Calculated properties

## MnRhAs (P4/nmm, tetragonal)
r2SCAN results
net spin moment: 0.0 Bohr magnetons per atom